Simulation summary

According to HSE06 on r2SCAN geometries, an O atom (bonded to 1 In, 1 Ga and 1 Zn; 2.87 Å from the defect) at an O vacancy holding two H (charge 0; as two H on metals; the missing O was bonded to 2 In, 1 Ga and 1 Zn; nearest metals In at 2.1 Å, Zn at 2.2 Å, Ga at 2.3 Å, In at 2.6 Å and Zn at 3.0 Å) in non-crystalline InGaZnO4 (remark: such values missed their lab check; a learned potential made the glass) has a nuclear quadrupole coupling constant C_Q of ¹⁷O of 5.55 MHz.